Simulation summary

Compound, Space group, Case, Method, Remark, Result
La2Ge2Se, "R-3m, no. 166", with the lattice vectors of La2Ge2Te, PBEsol, -, N(E) within ~0.2 eV of EF 0.401 states/eV per atom
LaRu2BGe2, "P4/mmm, no. 123", -, vdW-DF-C09, "doubtful: the average over energy may be far from the value at the Fermi level itself, and can even change the other way", N(E) within ~0.2 eV of EF 0.489 states/eV per atom
TaMoS3Te, "P3m1, no. 156", -, GW (G0W0 from PBE), -, N(E) within ~0.2 eV of EF 0.400 states/eV per atom
ZrAu2Zn, Fm-3m, -, optB88-vdW, -, N(E) within ~0.2 eV of EF 0.424 states/eV per atom; Fermi-surface average of vF 6.586 10⁵ m/s
HfZrGe, "P4/nmm, no. 129", -, r2SCAN+SOC, -, N(E) within ~0.2 eV of EF 0.615 states/eV per atom
TiFe2Sn, Fm-3m, on the lattice of TiRu2Sn, v2-sregTM, doubtful, N(E) within ~0.2 eV of EF 1.266 states/eV per atom; Fermi-surface average of vF 1.910 10⁵ m/s; spin polarization P close to the Fermi level -53.92 %; largest local spin magnetic moment μ_spin 2.027 μ_B
ScCdGaAl, "Pmmm, no. 47", with the lattice vectors of ScZnGaAl, HSE06, -, N(E) within ~0.2 eV of EF 0.237 states/eV per atom; Fermi-surface average of vF 9.531 10⁵ m/s
CuS (copper(II) sulphide), "Pmmn, no. 59", -, HSE06+D3(BJ), -, N(E) within ~0.2 eV of EF 0.554 states/eV per atom; Fermi-surface average of vF 5.029 10⁵ m/s
Rh2ZnAl, "Fm-3m, no. 225", "+2% [001] uniaxial strain, lateral dimensions fixed", HSE06, -, N(E) within ~0.2 eV of EF 0.222 states/eV per atom; Fermi-surface average of vF 9.898 10⁵ m/s; E_strained − E_unstrained 5.140 meV atom⁻¹; uniaxial normal stress (compression negative) 6.064 GPa
Ta2CoRu5, "I4/mmm, no. 139", P = 3 GPa, WC, -, N(E) within ~0.2 eV of EF 1.095 states/eV per atom
ordered InP0.25Sb0.75, "R3m, no. 160", -, PBEsol, -, N(E) within ~0.2 eV of EF 0.051 states/eV per atom; GH 21.58 GPa; E_Hill 56.10 GPa; stiffness matrix element C11 78.42 GPa; stiffness matrix element C12 32.41 GPa; stiffness matrix element C13 27.73 GPa
Ti3Fe2Zn, P4/mmm, -, HSE06, -, N(E) within ~0.2 eV of EF 0.172 states/eV per atom; GH 115.6 GPa; E_Hill 284.5 GPa; stiffness matrix element C11 347.3 GPa; stiffness matrix element C12 80.66 GPa; stiffness matrix element C13 116.9 GPa
Mg3Ca, "Fm-3m, no. 225", -, HSEsol, "doubtful: the k-mesh, or the interpolation on it, may be too coarse", N(E) within ~0.2 eV of EF 0.466 states/eV per atom; Fermi-surface average of vF 7.756 10⁵ m/s
Mo3Cu, "Cmmm, no. 65", with the lattice vectors of V3Cu, PBEsol, -, N(E) within ~0.2 eV of EF 0.526 states/eV per atom; Fermi-surface average of vF 7.309 10⁵ m/s
TaNb2Ti2Mo, "Cmmm, no. 65", -, HSE06, -, N(E) within ~0.2 eV of EF 1.150 states/eV per atom
TiFe2Co2Au, "Imm2, no. 44", -1% (001) biaxial strain, MVS, doubtful, N(E) within ~0.2 eV of EF 0.592 states/eV per atom; spin polarization P close to the Fermi level -35.85 %; largest local spin magnetic moment μ_spin 2.763 μ_B